First-principles data

With optB88-vdW, we obtain for hexagonal Mg2Ni [P6222] (+2.25% shear strain between [11-20] and [1-100]) a density of states within about 0.4 eV of the Fermi level of 0.493 states/eV per atom.
Calculations on Sb$_{4}$MnSe$_{8}$ [#166] with PBEsol+SOC yield a density of states within about 0.4 eV of the Fermi level of 0.395 states/eV per atom, a largest spin moment on one atom of 3.688 μB and a largest orbital moment on one atom, in size of 0.032 μB.